Computed values

With ωB97M-V//r2SCAN+rVV10, we obtain for GeCl4 adsorbed on methyl-functionalized amorphous SiO₂ (model of SiOCH) with 2.8 Si-CH₃/nm² and 1.4 OH/nm² (1.45 nm² periodic slab model) (remark: not checked against measurements; one patch of a glass that a learned potential made; the slab may have a lower form) an energy change on adsorption of the intact molecule (negative if bound) of -0.52 eV.

Calculations on trichloro(propyl)silane adsorbed on Ru (0001), bare (1.01 nm² periodic slab model) with RPBE//r2SCAN+rVV10 (remark: not checked against measurements) yield an energy change on adsorption of the intact molecule (negative if bound) of 0.74 eV.

Calculations on HfI4 adsorbed on a full inhibitor layer of acetic acid (bound by AcOH + NH2* → C2H3O2* + NH3; 4.3 per nm²), less one molecule per cell, on amorphous Si3N4 with 4.3 NH2 and 4.3 NH per nm² (1.16 nm² cell) with ωB97M-V//r2SCAN+rVV10 (remark: not checked against measurements; one patch of a glass that a learned potential made; the slab has a lower form) yield an energy change on adsorption of the intact molecule (negative if bound) of -2.25 eV.

With optB88-vdW//r2SCAN+rVV10, we obtain for bis(cyclopentadienyl)dimethylhafnium adsorbed on a full inhibitor layer of ethanol (bound by EtOH → C2H5O* + ½ H2; 6.7 per nm²) on bare W(110) (1.48 nm² cell) (remark: not checked against measurements) an energy change on adsorption of the intact molecule (negative if bound) of -0.78 eV.

With ωB97M-V//r2SCAN+rVV10, we obtain for tricarbonyl(trimethylenemethane)ruthenium adsorbed on a full inhibitor layer of aniline (bound by aniline + OH* → C6H6N* + H2O; 4.2 per nm²) on amorphous HfO2 with 6.7 OH per nm² (1.19 nm² cell) (remark: not checked against measurements; one patch of a glass that a learned potential made) an energy change on adsorption of the intact molecule (negative if bound) of -0.53 eV.